Simulation summary

formula  symmetry  system  method  remark  result
transition state for the abstraction channel leading to WO₂Cl + GeH₃Cl in the gas-phase reaction of WO₂Cl₂ with GeH₃  -  doublet path  ωB97X-D3(BJ)  -  absolute value of the imaginary frequency 186 1/cm; W–Ge bond length (additional bond between the reactants) 2.90 Å; Mayer bond order (MBO) of the additional W–Ge bond linking the reactants 0.36; sum of Hirshfeld charges on the atoms of the first reactant -0.28 e; sum of atomic spin populations over the first reactant 0.81
zincblende GaAs  -  complex of magnesium at the gallium position and a vacancy on the arsenic sublattice (Mg(Ga)–V(As)), charge +1, spin 1/2, about C3v symmetry, nucleus: As with 4 Ga at 2.45 to 2.46 Å, 6.03 Å from the atom with the most spin, mean of 6 alike  HSE06  this charge is never the stable one; not fully relaxed  quadrupole coupling constant e²qQ/h of ⁷⁵As 10.9 MHz; η 0.39; N↑ − N↓ in the atom's Voronoi cell 0.004 electrons; PAW-sphere s spin population of the atom 0.001 electrons; p-orbital spin population in the atom's PAW sphere 0.001 electrons
cyclo[C(CH2CH3)(O)CHCCHCH] adsorbed on Ir(100)  -  -  r²SCAN+rVV10//rev-vdW-DF2  the same calculation in rev-vdW-DF2 missed its lab check  reaction energy to form it from the gases CH₄, H₂O and H₂ 6.42 eV
borosilicate glass with four B to 15 Si (modelled as Si30B8O72)  -  one HF molecule, at one cell's lowest site, centred 2.7 Å from the nearest atom of the undisturbed glass, closest contact H to O 1.73 Å  r²SCAN+rVV10  not checked against measurements; the glass is a bond-switching model  energy of solution from the gas phase (negative if energetically favourable) -0.57 eV; vibrational zero-point contribution to the solution energy E_sol 0.07 eV
interstitial O in amorphous In-Ga-Zn oxide (In:Ga:Zn = 5:1:3)  -  at a site where it rests at charge 0 as a peroxide ion, with O bonded to Zn at 1.97 Å, In at 2.35 Å, and O bonded to In at 2.11 Å, In at 2.16 Å, Fermi level at the conduction band minimum, against ½O2  HSE06  a learned potential made the glass; not checked against measurements, and a related check on crystals missed; one site in one model  E_f (q = -2) -0.19 eV
unfunctionalized GaN(101̄0)  -  ordered monolayer of the phosphonic acid C6H7O3P (R-PO(OH)2 → RPO3H* + H*, R = phenyl, H* on a surface anion)  BEEF-vdW on rev-vdW-DF2 geometries  not checked against measurements; a small difference, which magnifies errors; at one density or more, protons moved, so the layer isn't quite the equation's product  incremental reaction energy per added molecule (2.43 → 3.04 nm⁻², negative if exothermic) -5.5 eV; incremental reaction energy per added molecule (3.04 → 4.06 nm⁻², negative if exothermic) -1.4 eV
C-type Y₂O₃  -  complex of zirconium at the yttrium position and an interstitial hydrogen atom (Zr(Y)–Hᵢ), charge 0, on the Y site with 6 O at 2.28 Å  r²SCAN  such values missed their lab check, which had only other elements  Y 3d initial-state CLS (binding-energy scale, perfect-crystal reference) of one atom at a distance of 2.0 Å from the defect centre 0.12 eV; Y 3d initial-state CLS (binding-energy scale, perfect-crystal reference) of one atom at a distance of 2.5 Å from the defect centre 0.03 eV; Y 3d initial-state CLS (binding-energy scale, perfect-crystal reference) of one atom at a distance of 3.4 Å from the defect centre 0.06 eV; Y 3d initial-state CLS (binding-energy scale, perfect-crystal reference) of one atom at a distance of 4.4 Å from the defect centre -0.02 eV
pristine Mo(110)  -  gain peak (mostly the N-C stretch of CH3 bonded to N) in the infrared difference spectrum (after less before, reacting groups only, field normal to the surface, 20 cm-1 line width) of the step NMe2* → NMe* + CH3* (earlier: NMe2 is adsorbed alone), 1.1 nm² cell  r²SCAN+rVV10  not checked against measurements; the product may have lower forms  gain in integrated IR intensity per cell, taken as that of one line of matching height 14 km/mol
Pca2₁ HfO₂ with 3.12% Be on cation sites, compensated by vacancies on 1.56% of O sites  -  clamped to the polar phase's (111) plane at -2% biaxial strain, in its own lowest orientation, one quasi-random Hf31BeO63 cell  r²SCAN+rVV10  -  average AIM (Bader) charge of Be 1.76 e; average AIM (Bader) charge of Hf 2.72 e; average AIM (Bader) charge of O -1.37 e
rupture of the In-N linkage in the InF₂(H₂O)-NHIn(OH)₂(H₂O) cluster (a model of InN) by H₂O₂ with its O-O bond intact, in water  -  3 further explicit waters, etchant at 1 mol/L, a path on which the metal first binds the new group  PBE0-D3(BJ)/SMD//B3LYP-D4  this method missed its lab check; the metal has fewer neighbors than in many solids, so may react far more easily than its film; the metal may hold too few waters; ωB97M-V's barriers on metals are below measured ones; forms with a further bridge, which can be much lower, were left out  Gibbs free energy of activation ΔG‡ at 25 °C for the greatest climb from the reactants or any previously reached minimum 65.1 kJ mol⁻¹; log₁₀(k_TST/s⁻¹) per bond (25 °C, [etchant] = 1 M) 1.4
bare β-Si3N4(10-10)  -  Si atom (bonded to 4 Cl) of intact adsorbed SiCl4, coverage 0.76 per nm²  r²SCAN ΔSCF on r²SCAN+rVV10 geometries  not checked against measurements; at best metastable, as a reacted form is lower; less sure, as electrons probably drifted into a level that the hole pulls down  shift in Si 2p3/2 core ionisation energy relative to silicon attached to 4 Cl in SiCl₄ gas -0.03 eV; final-state effect on the Si 2p3/2 core-electron binding energy shift from Si bonded to 4 Cl in gaseous SiCl₄ -1.24 eV
thermal atomic layer deposition of NiSi on NiSi(010) (Ni/Si-terminated, axes b < a < c), doses NiCl₂, SiH₄, H₂ in sequence  -  doses: 10 Pa for 2 s then 100 Pa for 10 s then 100 Pa for 10 s, with 5 s purges  a mean-field microkinetic model on optB88-vdW//rev-vdW-DF2 (worse than guessing on published processes)  this model missed its lab check; growth may be false or begin too cold, as the functionals may put it too far downhill; growth from the precursor alone may be false; some by-products' volatility is assumed; saturation is unsure, as dense layers rebuild the surface; a dose's limit may be the assumed depth at some temperatures  minimum ALD-window substrate temperature (50–400 °C scanned) 50 °C
amorphous SiO₂ surface with 4.1 OH groups per nm²  -  band of the bend of OH bonded to Hf and Si (one mode per cell) at the reacting site before the step O-H* + O-HfBr3* → (O)2HfBr2* + HBr (earlier: HfBr4 binds at O-H and loses Br as HBr), 1.5 nm² cell  rev-vdW-DF2  not checked against measurements; one small patch, and a learned potential made the glass  infrared intensity I⊥ (per cell, field perpendicular to the surface plane) 81 km/mol
SiI adsorbed on the Si-terminated TaSi₂(101̄2) surface precovered with 15.7 Si atoms/nm²  -  1.53 nm² cell  rev-vdW-DF2  this method missed its lab check on clean surfaces; the surface itself rearranges; the layer rearranges into a lower form than its reference; the layer is metastable  reaction energy to form it from the gases SiH₄, HI and H₂ -1.37 eV; change in E_ads with respect to the pristine surface (positive = less strongly bound) 0.32 eV
W_Ga-F complex near the a-HfO₂/a-InGaZnO₄ interface  -  2.8 Å into the amorphous InGaZnO4 from interface 1  TASK  one site in one model; shallow levels aren't counted; its depth differs with its charge  lowest-formation-energy charge state with the Fermi level at the valence band edge of amorphous InGaZnO₄ 2 e; charge state of lowest formation energy at the conduction band minimum of amorphous InGaZnO₄ 1 e
hydroxylated m-HfO₂(1̄11), 2.3 terminal OH nm⁻² and 2.3 bridging OH nm⁻²  -  ordered monolayer of the aminosilane C16H37NSi (O-H* + R-SiMe2(NMe2) → O-SiMe2R* + HNMe2, R = dodecyl), 2.29 molecules per nm², 1 per cell  rev-vdW-DF2  this kind of calculation missed its lab check; such changes were mostly too negative  work function shift relative to the uncoated surface, from the vacuum potential step in the absence of band bending -0.39 eV
bulk GaP (F-43m) in which 3.12% of the gallium sites are occupied by silicon (impurity density 7.7×10²⁰ cm⁻³)  -  periodic array of neutral dopants, at the undoped r2SCAN lattice, no spin-orbit coupling  r²SCAN  not checked against measurements; the sampled k-points may miss some valleys  Fermi level position with respect to the conduction band edge (EF − Ec) 0.208 eV
reaction Rh(CH2CHCH)* → Rh* + CH2CHCH* on Al/Rh-terminated RhAl(110) precovered with 11.9 Al per nm²  -  1.01 nm² cell  harmonic transition-state theory on optB88-vdW//rev-vdW-DF2  the same calculation in rev-vdW-DF2 missed its lab check on clean surfaces' barriers; the saddle has no imaginary mode on a rigid slab; the surface itself rearranges  log10 k_fwd (s⁻¹) at 200 °C 9.1; log10 k_fwd (s⁻¹) at 300 °C 9.8; log10 k_fwd (s⁻¹) at 400 °C 10.3; log10(k_rev/s⁻¹) at 300 °C, per site at unit coverages 5.4
Zn substituting for Al near the a-Al₂O₃/a-InGaZnO₄ interface  -  0.4 Å into the amorphous Al2O3 from interface 2, at a site bonded to 4 O  HSE06  one site in one model  integrated spin density in charge state -1 0.00 Bohr magnetons; Zn–O bond length, the shortest bond of the Zn atom, in charge state -1 1.870 Å; IAO charge of the Zn atom, charge state -1 1.53 e
a regular Si-Si bond with added OH near the interface of nitrided SiO2 on Si(001)  -  1.2 Å into the Si from interface 1  TASK  one site in one model; a metastable level in HSE06; a lower structure may be missing; its rebonding leaves an atom further out short of a bond; the defect moves or rebonds away from this site; the same calculation in HSE06 missed its lab check  defect level (0/-1) above EV of silicon 0.69 eV
a-In₂O₃  -  reaction In-O + NH3 → In-NH2 + H-O of one molecule with one In-O bond, at one 2.21 Å bond picked for a low transition state, with the attacked In bonded to 5 O, and the leaving O to 4 In at angles of 86°, 94° and 146° to the bond  transition-state theory on r²SCAN+rVV10  not checked against measurements; a learned potential made the glass; other bonds change too; the search is unsure in glasses with a metal; no tunnelling or back reaction  log10 of the first-order rate constant in s⁻¹ at 400 °C for a molecule adjacent to the bond 11.1; log10 of the first-order rate constant in s⁻¹ at 900 °C for a molecule adjacent to the bond 12.1
C_i near SiO₂/4H-SiC on the polar (0001) and (0001̄) faces (model 3)  -  5.4 Å into the 4H-SiC from interface 2, the C face, (000-1), of 4H-SiC against SiO2, bonded to 1 C + 2 Si at charge +2, bonded to 4 Si at charge -2  HISS  one site in one model; shallow levels aren't counted; the defect moves or rebonds away from this site; its depth differs with its charge  stable charge state at the VBM of 4H-SiC 2 e; equilibrium charge state at EF = EC in 4H-SiC -2 e
hydrogen at an interstitial site near the junction of orthorhombic-phase Hf₀.₅Zr₀.₅O₂(100) and amorphous Al₂O₃  -  6.4 Å into the orthorhombic Hf0.5Zr0.5O2 from interface 1, bonded to 1 O at charge +1, bonded to 1 Hf + 2 Zr at charge -1  HSE06  one site in one model  integrated spin density in charge state -1 0.00 Bohr magnetons; H–Hf bond length, the shortest bond of the H atom, in charge state -1 1.985 Å; IAO charge of the H atom, charge state -1 -0.23 e
reaction chd* → cyclo[CH2CHCHCHCHCH]* + H* on Si/Ti-terminated C54-TiSi2(131) (axes a < b < c)  -  chd: 1,3-cyclohexadiene  harmonic transition-state theory on RPBE//rev-vdW-DF2  -  log10 k_fwd (s⁻¹) at 200 °C 6.2; log10 k_fwd (s⁻¹) at 300 °C 7.3; log10 k_fwd (s⁻¹) at 400 °C 8.1; log10(k_rev/s⁻¹) at 300 °C, per site at unit coverages 9.8; log10 γ at 300 °C, γ = reaction probability per gas-surface collision -7.1
TiO₂  P4₂/mnm, no. 136  rutile-type structure, in tension along [100], other stresses relaxed  RPBE  past the first instability in r2SCAN  tensile Cauchy stress σ at a strain of 17.5% 21.8 GPa; tensile Cauchy stress σ at a strain of 20% 23.2 GPa; tensile Cauchy stress σ at a strain of 22.5% 24.0 GPa; tensile Cauchy stress σ at a strain of 25% 24.4 GPa; tensile Cauchy stress σ at a strain of 27.5% 24.1 GPa; tensile Cauchy stress σ at a strain of 30% 23.8 GPa
amorphous Ta₂O₅ with a surface OH density of 4.7 nm⁻²  -  surface Ta atom (bonded to 6 O; 3.8 Å below the adsorbate-free surface's top heavy atom) beside the adsorbed product of the step O-H* + O-Ta(NtBu)(NEt2)2* → (O)2Ta(NtBu)(NEt2)* + HNEt2 (earlier: Ta(NtBu)(NEt2)3 binds at O-H and loses NEt2 as HNEt2), coverage 0.79 per nm²  r²SCAN on r²SCAN+rVV10 geometries  one small patch, and a learned potential made the glass; the surface is metastable, as it has a lower form; the product may have lower forms  ground-state partial charge on Ta from Bader analysis 2.92 e; atoms-in-molecules (AIM) charge on Ta with the core vacancy present and its charge counted 2.81 e
reaction RhO(Cp)* → Rh(Cp)* + O* on Rh(100)  -  -  rev-vdW-DF2  the barrier may be far too high, as the path may not begin at the reactant's lowest pose  length of the breaking Rh-O bond in the transition state 2.33 Å; abs(ν_imag) at the TS, rigid slab 178 1/cm; net atomic Bader charges summed over the adsorbate in the transition state -0.81 e; ZPE correction to Ea,fwd -0.04 eV
reaction ScCp2Cl* → Sc(cyclo[CCHCHCHCH])CpCl* + H* on Al/Sc-terminated Al3Sc(111) precovered with 2.5 (Cp) per nm²  -  2.03 nm² cell  optB88-vdW//rev-vdW-DF2  the same calculation in rev-vdW-DF2 missed its lab check on clean surfaces' barriers; the surface itself rearranges; any barrier to entering the layer is left out  apparent activation barrier, referenced to the gas-phase reactant -0.02 eV
(101̄4) facet of FeCl₂  -  reaction Fe* + TMEDA(g) → Fe(TMEDA)* (TMEDA = tetramethylethylenediamine) at a top Fe atom (originally bonded to 5 Cl), 1.50 nm² cell  RPBE//r²SCAN+rVV10  not checked against measurements; its electronic state is in doubt  ΔE of ligand uptake 0.10 eV
intermediate of the gas-phase ligand exchange Cu(hfac)(cod) + BH3 → CuH(cod) + BH2OC(CF3)(CHC(CF3)(O))  -  singlet, with both the old and the new bonds; cod: 1,5-cyclooctadiene, hfac: hexafluoroacetylacetonate  r²SCAN-D4//ωB97X-D3(BJ)  not checked against measurements  relative enthalpy at 298 K (vs. separated reactants) -86.8 kJ mol⁻¹
amorphous In-Ga oxide (In:Ga = 1:1)  -  O atom (bonded to 2 In and 1 Ga; 2.71 Å from the defect) at interstitial H (charge -1; as H on metal; nearest metals Ga at 1.5 Å, Ga at 2.6 Å, Ga at 2.9 Å, In at 2.9 Å and Ga at 3.0 Å)  r²SCAN  such values missed their lab check; a learned potential made the glass; usually not the lowest form at this charge; includes a lasting rearrangement of the glass  NQCC C_Q for ¹⁷O 6.86 MHz; quadrupole asymmetry parameter η 0.14
Cl substituting for Si at the coincidence interface of B20 CoSi(001) with two sheets of graphene  -  substituting for Si 0.9 Å from the interface plane, one solute atom per 0.77 nm², matched at 4:15 surface cells, rotated by 15°, graphene strained by 0.8% and -3%  r²SCAN+rVV10  not checked against measurements; an idealized interface, with no sites tried inside the graphene; r2SCAN probably overstates its magnetism; may not be fully relaxed; the host has moments that may be an artifact; the interface was relaxed in a higher electronic state; the solute relaxes over 1 Å off that site  energy of the segregated solute minus that of the solute on a substitutional site in bulk CoSi -3.73 eV